Computed values

surface-bound O atom on a slab of TiSi(210) with Si and Ti in the top layer, axes b < c < a, 1.0 O atoms/nm², most stable site | rev-vdW-DF2 | frozen-host frequency of the lowest-lying of the three vibrational modes of the oxygen atom: 310 cm⁻¹ | middle of the three vibrational frequencies of O (host atoms fixed): 398 cm⁻¹ | frequency ν of the stiffest of the three localized O modes with the host held fixed: 535 cm⁻¹
interstitial O in the Pt(111) subsurface, the most weakly bound atom of an adsorbed layer of 4.2 O atoms/nm² (2 per cell), with the others left on the surface, most stable site 2.15 to 4.3 Å deep | rev-vdW-DF2 | frozen-host frequency of the lowest-lying of the three vibrational modes of the oxygen atom: 503 cm⁻¹ | middle of the three vibrational frequencies of O (host atoms fixed): 512 cm⁻¹ | frequency ν of the stiffest of the three localized O modes with the host held fixed: 515 cm⁻¹